Computed values

Task: estimate the optB88-vdW on rev-vdW-DF2 geometries result for an ordered monolayer of the sulfonic acid C8H18O3S (R-SO3H → RSO3* + ½ H2, R = octyl) on adsorbate-free Ir(111) surface (4.49 × 10¹⁴ molecules/cm², 2 per cell) (remark: this kind of calculation missed its lab check; such changes were mostly too negative; noisy by about 0.05 eV).
Answer: change in work function on coating -1.92 eV

Q: What does BEEF-vdW on rev-vdW-DF2 geometries give for an ordered monolayer of the amine C12H27N (R-NH2 → RNH2*, R = dodecyl) on bare wurtzite ZnO(10-10) (2.98 molecules per nm², 1 per cell) (remark: this kind of calculation missed its lab check; such changes were mostly too negative)?
A: The change in work function on coating (the step in the vacuum level, with no band bending) is -2.02 eV.

Task: estimate the r2SCAN+rVV10 on rev-vdW-DF2 geometries result for an ordered monolayer of the phosphonic acid C12H27O3P (R-PO(OH)2 → RPO3* + H2, R = dodecyl) on unmodified NiAl (110) surface (4.33 × 10¹⁴ molecules/cm², 1 per cell) (remark: this kind of calculation missed its lab check; such changes were mostly too negative).
Answer: change in work function on coating -2.20 eV

Task: estimate the r2SCAN+rVV10 on rev-vdW-DF2 geometries result for an ordered monolayer of the carboxylic acid C12H25NO2 (R-COOH → RCOO* + ½ H2, R = 11-aminoundecyl) on adsorbate-free Ni(111) surface (3.85 × 10¹⁴ molecules/cm², 1 per cell) (remark: this kind of calculation missed its lab check; such changes were mostly too negative).
Answer: change in work function on coating -1.87 eV